Computed values

## B3 BeS, +0.75% biaxial strain in the (111) plane
DFT-HSE06 results
calculated energy gap: 4.05 eV
observed: unstrained BeS (F-43m): band gap = 5.5 eV